Calculations on Zr replacing Pa in fluorite protactinium(IV) oxide (1-in-8 replacement) with r2SCAN yield a substitutional energy of 1.04 eV. Calculations on Cl substituting for F in CaNiF6 [R-3] (1 in 24) with HSE06 yield a substitutional energy of 2.02 eV. With HSE06, we obtain for Sc replacing Sr (site 2 of 3) in Sr<sub>3</sub>Mn<sub>2</sub>FeO<sub>9</sub> [P3m1, No. 156] (1-in-9 replacement) (remark: doubtful: it includes the strain energy of another functional's geometry) a substitutional energy of -2.57 eV. Calculations on O replacing F (7-fold site) in SrAg<sub>6</sub>F<sub>8</sub> [R-3, No. 148] (1-in-24 replacement) with PBEsol yield a substitutional energy of 2.05 eV.